DFT results

| compound | space group | case | method | distance of the fluorine atom from its nominal lattice position [Å] |
|---|---|---|---|---|
| cubic copper | Fm-3m, #225 | interstitial-substitutional B-F pair (F on the Cu site), 108-site supercell, pair distance 3.49 Å, no shared host neighbors, B coordinated to 6 Cu | r2SCAN meta-GGA | 0.45 |